{"compound": "4H-SiC", "system": "N_i center, 4H polytype, charge +2, spin 1/2, about Cs symmetry, nucleus: C with 4 Si at 1.83 to 1.90 Å, 2.71 Å from the atom with the most spin, mean of 2 alike", "method": "PBEsol on HSE06 geometries", "¹³C Fermi contact term a [MHz]": 8.62, "axial component b of the carbon-13 hyperfine tensor (A∥ = a + 2b) [MHz]": 1.99, "net spin within the atom's Voronoi cell [electrons]": 0.017}
{"compound": "diamond (C)", "system": "Vac_C-Vac_C associate, charge 0, spin 1, about C2 symmetry, nucleus: C with 3 C at 1.49 to 1.51 Å, 2.73 Å from the atom with the most spin, mean of 2 alike", "method": "hybrid DFT (HSE06)", "remark": "the ground state is unsure; may be spin-contaminated", "¹³C Fermi contact term a [MHz]": 102, "axial component b of the carbon-13 hyperfine tensor (A∥ = a + 2b) [MHz]": 28.3, "net spin within the atom's Voronoi cell [electrons]": 0.549, "s-orbital spin population in the atom's PAW sphere [electrons]": 0.038, "atomic p spin population ρp (PAW sphere) [electrons]": 0.313}